LuLaO3 in P3m1, no. 156 (under uniaxial strain of -0.75% in the [11-20] direction) was studied in GGA-PBEsol, where its mean atomic volume equals 14.3 Å³ per atom.

Within r²SCAN, AlGaNAs in Pmm2 (Pmm2 order with 44% unlike pairs) is found to have a mean atomic volume of 16.1 Å³ per atom.

Within PET-OMat-S (machine-learned potential), FeMo4 in I4/m, no. 87 is found to have a mean atomic volume of 15.0 Å³ per atom.

Ti4Ru2CoCu in Amm2 was studied in PET-OMat-S (machine-learned potential), where its mean atomic volume equals 14.3 Å³ per atom.